{"formula": "SrLa₂TiO₆", "sg": "C2/m, No. 12", "xc": "HSE06", "theoretical VBM–CBM gap [eV]": 4.67}
{"formula": "In3AlAs4", "sg": "Pmm2", "xc": "r2SCAN", "cell volume per atom [A^3/atom]": 26.9}
{"formula": "ordered AlAs₀.₄Sb₀.₆", "sg": "Imm2, No. 44", "xc": "LDA", "E_f [eV/atom]": -0.30}
{"formula": "Mg₂ScNi₃", "sg": "P4/mmm, No. 123", "xc": "HSE12", "DOS within ~0.2 eV of E_F [states/eV per atom]": 0.266}
{"formula": "CuAgZnSiSe4", "sg": "I-4", "xc": "PET-OMat-S (machine-learned potential)", "cell volume per atom [A^3/atom]": 23.3}
{"formula": "VGe₂ (vanadium digermanide)", "sg": "P6₂22, No. 180", "xc": "AM05", "E_f [eV/atom]": -0.26}
{"formula": "TiAs", "sg": "P63/mmc", "case": "at 7.5 GPa", "xc": "PBEsol+DMFT", "maximum dynamically screened moment of a d shell in the paramagnetic state [μB]": 0.101, "maximum equal-time d-shell moment [μB]": 1.617, "quasiparticle mass enhancement": 1.176}
{"formula": "RhZnAl₄", "sg": "I4₁/amd, No. 141", "xc": "PBEsol", "compression modulus [GPa]": 100}
{"formula": "HfMo₂N", "sg": "Cmmm, No. 65", "case": "constrained to the HfTi₂N lattice", "xc": "LDA", "theoretical VBM–CBM gap [eV]": 0.00}
{"formula": "Ta3RuCN3", "sg": "Pm", "xc": "PBEsol", "remark": "without LO-TO splitting", "highest Γ-point phonon frequency [cm^-1]": 694}
{"formula": "V₂Ni₂PtPd", "sg": "Pmm2, No. 25", "case": "biaxial ε_∥ = -0.5%, (100) plane", "xc": "r²SCAN+SOC", "theoretical VBM–CBM gap [eV]": 0.00}
{"formula": "W₂SO₅", "sg": "P4mm, No. 99", "xc": "PBEsol", "orientationally averaged effective hole mass (harmonic average) [m0]": 1.297, "Voigt–Reuss–Hill shear modulus [GPa]": 38.13, "Young's modulus (Voigt–Reuss–Hill average) [GPa]": 90.97, "maximum zone-centre vibrational frequency of the computational cell [cm^-1]": 1039, "Voigt-Reuss-Hill Poisson ratio ν_VRH": 0.193}
{"formula": "MgTiNiCu", "sg": "F4̄3m, No. 216", "xc": "r2SCAN", "EPC constant λ": 0.442, "mean free path l_e of conduction electrons at 300 K [nm]": 3.730}
{"formula": "Ta₂NbCN₂", "sg": "Pm, No. 6", "xc": "HSE03+SOC", "DOS within ~0.2 eV of E_F [states/eV per atom]": 0.183}
{"formula": "SrWS₄", "sg": "I4₁/a, No. 88", "xc": "DD-RSH-CAM", "theoretical VBM–CBM gap [eV]": 2.50}
{"formula": "LiCu₂SbS₄", "sg": "I4̄, No. 82", "xc": "r2SCAN", "orientationally averaged effective hole mass (harmonic average) [m0]": 0.416}
{"formula": "Pb2Zn2Se3Te", "sg": "R3m", "case": "on the lattice of Cd2Zn2Se3Te", "xc": "PBEsol", "softest optical mode frequency at q = 0 (negative if unstable) [cm^-1]": -43.57}
{"formula": "Ca₂SeF₂", "sg": "I4/mmm, No. 139", "xc": "r2SCAN", "remark": "doubtful", "electron effective mass [m0]": 0.59}
{"formula": "W₂CuPt", "sg": "P4/mmm, No. 123", "xc": "PBEsol", "room-temperature resistivity [μΩ cm]": 20.3}
{"formula": "LaSbO₃", "sg": "R3m, No. 160", "xc": "PBEsol", "cell volume per atom [A^3/atom]": 20.5}
{"formula": "Hf₂Mn₃Fe", "sg": "R3̄m, No. 166", "case": "+2% axial strain along [0001] at fixed cross-section", "xc": "HSE06", "theoretical VBM–CBM gap [eV]": 0.00}
{"formula": "Ag₄Sn", "sg": "C2/m, No. 12", "xc": "PBEsol", "DOS within ~0.2 eV of E_F [states/eV per atom]": 0.262, "Voigt–Reuss–Hill shear modulus [GPa]": 25.68, "Young's modulus (Voigt–Reuss–Hill average) [GPa]": 71.23, "intraband plasma frequency ω_p (isotropic average) [eV]": 6.717, "orientation-averaged ρλ product [10⁻¹⁶ Ω m²]": 12.33, "Voigt-Reuss-Hill Poisson ratio ν_VRH": 0.387}
{"formula": "Pb₄Sn₂S₃Se₃", "sg": "C2/m, No. 12", "xc": "r2SCAN", "cell volume per atom [A^3/atom]": 27.3}
{"formula": "half-Heusler TiPtGe", "case": "biaxial ε_∥ = +3%, (110) plane", "xc": "N12-SX", "theoretical direct gap E_g,dir [eV]": 2.299}
{"formula": "SnGeO4", "sg": "I-4m2", "case": "-1% biaxial strain in the (001) plane", "xc": "SCAN+rVV10", "cell volume per atom [A^3/atom]": 11.8}
{"formula": "Bi₂OSe₂", "sg": "C2/m, No. 12", "case": "constrained to the Bi₂OS₂ lattice", "xc": "HSE06+D3(BJ)", "theoretical VBM–CBM gap [eV]": 1.15}
{"formula": "KScSSe", "sg": "P3m1", "xc": "WC", "theoretical VBM–CBM gap [eV]": 1.71}
{"formula": "Nb₂P₃", "sg": "P6̄m2, No. 187", "xc": "mBEEF", "E_f [eV/atom]": -0.68}
{"formula": "ordered Ge₀.₁₂₅Si₀.₈₇₅", "sg": "Pmm2, No. 25", "case": "+3% axial strain along [001] at fixed cross-section", "xc": "HSE06", "theoretical VBM–CBM gap [eV]": 1.03}
{"formula": "Al₂STe₂", "sg": "Imm2, No. 44", "xc": "PET-OMAD-S (machine-learned potential)", "Voigt–Reuss–Hill shear modulus [GPa]": 17.79, "Young's modulus (Voigt–Reuss–Hill average) [GPa]": 43.09, "Voigt-Reuss-Hill Poisson ratio ν_VRH": 0.211, "polycrystalline longitudinal sound velocity [km/s]": 3.474, "v_t (polycrystal) [km/s]": 2.103, "Debye temperature from elastic constants [K]": 227.4}
{"formula": "Hf₃Te₂Se", "sg": "R32, No. 155", "xc": "r2SCAN", "remark": "without LO-TO splitting", "highest Γ-point phonon frequency [cm^-1]": 198}
{"formula": "Tl2SnTe", "sg": "I-42d", "case": "on the lattice of In2SnTe", "xc": "PBEsol", "remark": "without LO-TO splitting", "highest Γ-point phonon frequency [cm^-1]": 172}